* Ga2Ni5Sb (100) (space group #139), thickness t = 9.3 Å: DFT (PBEsol) electron work function 4.76 eV